r²SCAN run on Mo at the Cu Σ3 (112)[1-10] symmetric tilt GB (fcc), substituting for Cu 2.5 Å from the boundary plane, one solute atom per 0.63 nm² (remark: this method missed its lab check) finished: segregation energy from a substitutional site in bulk Cu (negative if bound) = 0.01 eV